Computed values

r2SCAN shifted to the HSE06 gap run on Sr₂CdZrS₅ in #36 finished: real part of the refractive index for E ∥ a at 589 nm = 2.83, RI at 589 nm (along b) = 2.69, n (E ∥ c, λ = 589 nm) = 2.58
r2SCAN shifted to the HSE06 gap run on potassium hexafluoropalladate(IV) in #164 finished: n⊥c (λ = 589 nm) = 1.67, n (E ∥ c, λ = 589 nm) = 1.63
r2SCAN shifted to the HSE06 gap run on calcium silicon nitride in #33 finished: real part of the refractive index for E ∥ a at 589 nm = 2.11, RI at 589 nm (along b) = 2.10, n (E ∥ c, λ = 589 nm) = 2.09
r2SCAN+rVV10 shifted to the HSE06 gap run on Tm2Te5O13 in P-1 finished: refractive index n for 589 nm light polarised at 41° to the c axis = 2.12, refractive index at 589 nm in a direction 22° from the b axis = 2.15, principal refractive index at 589 nm (38° from a) = 2.19
r2SCAN shifted to the HSE06 gap run on LuAcS3 in Cmcm finished: real part of the refractive index for E ∥ a at 589 nm = 2.63, RI at 589 nm (along b) = 2.57, n (E ∥ c, λ = 589 nm) = 2.57
r2SCAN shifted to the HSE06 gap run on CaPaO₂N in #140 finished: n⊥c (λ = 589 nm) = 2.12, n (E ∥ c, λ = 589 nm) = 2.44
r2SCAN+rVV10 shifted to the HSE06 gap run on CdS₆I₂ in #12 finished: index of refraction at 589 nm almost perpendicular to the ab-plane = 2.28, principal refractive index at 589 nm (7° from a) = 2.51, RI at 589 nm (along b) = 2.63
r2SCAN+rVV10 shifted to the HSE06 gap run on Ba₂Ac₂S₅ in #64 finished: real part of the refractive index for E ∥ a at 589 nm = 2.43, RI at 589 nm (along b) = 2.45, n (E ∥ c, λ = 589 nm) = 2.43